DFT results

r2SCAN predicts that Pb substituting for Sb in a sheet of Sb2Te3 (5.56% Pb) has a height between the outermost atoms of 7.504 Å, a mean distance from the doped site to its 6 nearest neighbours of 3.217 Å and a change in area per atom of -0.003 %. r2SCAN gives a neutral Mo vacancy in a sheet of WMo2O8 (33-atom cell) (remark: doubtful: the cell's symmetry or starting geometry may have kept it from a lower structure) a height between the outermost atoms of 6.972 Å, a mean outward shift of the defect site's first shell of neighbours of 0.011 Å and a largest shift of a host atom of 0.250 Å. r2SCAN+rVV10 gives a free-standing 2D crystal of TlHCl2 in P21/m, No. 11 (2 monolayers) a height between the outermost atoms of 19.09 Å and a mean spacing of the layers of 10.40 Å. PBEsol gives a neutral Ru-site vacancy (VRu) in a sheet of Ag2RuBr6 (36-site supercell) a height between the outermost atoms of 3.339 Å, a mean outward shift of the defect site's first shell of neighbours of 0.282 Å and a largest shift of a host atom of 0.354 Å. HSE06 gives a neutral Y-site vacancy (VY) in a sheet of YHBrI (36-site supercell) a height between the outermost atoms of 4.041 Å, a mean outward shift of the defect site's first shell of neighbours of -0.116 Å and a largest shift of a host atom of 0.531 Å. PBEsol predicts that a neutral S-on-Se antisite in a sheet of Ga4TeSeS2 (32-atom cell) has a height between the outermost atoms of 5.076 Å, a mean outward shift of the defect site's first shell of neighbours of -0.036 Å and a largest shift of a host atom of 0.048 Å. PBEsol predicts that a neutral Sb-site vacancy (VSb) (next to 2 Se and 4 Te) in a sheet of ordered Sb2Se0.5Te2.5 (20-site supercell) has a height between the outermost atoms of 7.294 Å, a mean outward shift of the defect site's first shell of neighbours of -0.463 Å and a largest shift of a host atom of 2.458 Å. PBEsol gives a film, in (100) orientation, of Ca3Mg2Al7 (with a thickness of about 14 Å, orientation given in the ordered crystal's own axes) (remark: doubtful: a label or description may not fit the structure that was computed) a height between the outermost atoms of 12.70 Å.